Simulation summary

- caesium antimony bromide in P-3m1: r2SCAN+rVV10 band centre from the valence band top (filled shells, Br 4p) -2.40 eV
- Cu<sub>2</sub>InGaS<sub>4</sub> in I-4: DFT (r2SCAN) band centre from the valence band top (filled shells, Ga 4s) -8.54 eV, electrons per atom (filled shells, Ga 4p) 1.7, electrons per atom (filled shells, S 3p) 4.7, band centre from the valence band top (filled shells, S 3p) -4.16 eV